- (010)-oriented CsOsNO3 surface (Pnma, no. 62), 10.9 Å thick film: r2SCAN+D3(BJ)-ATM conduction band minimum below the vacuum level 4.00 eV
- (11-20)-oriented MgHg3SeTe3 surface (R3m, no. 160), 9.1 Å thick film: HSE conduction band minimum below the vacuum level 4.03 eV
- InGaSe3 (C2/m, no. 12), 2D sheet, thickness of 2 layers: HSE06+D3(BJ) conduction band minimum below the vacuum level 4.90 eV
- HfZrTiS6 (Cm, no. 8), 2D sheet, number of layers: 1: HSE12s conduction band minimum below the vacuum level 5.33 eV
- magnesium boron nitride (Mg3BN3) (P4/mmm, no. 123), (110)-oriented surface, 8.7 Å thick film: HSE conduction band minimum below the vacuum level 2.77 eV
- (11-20)-oriented SrAuAs surface (P-6m2, no. 187), 4.4 Å thick film: r²SCAN conduction band minimum below the vacuum level 2.90 eV
- (001)-oriented orthorhombic calcium zirconium oxide surface, 11.1 Å thick film: MS1 conduction band minimum below the vacuum level 1.52 eV
- Hf3S2SeTe3 (Cm, no. 8), 2D sheet, number of layers: 1: HSE06+D3(BJ) (remark: doubtful) conduction band minimum below the vacuum level 4.65 eV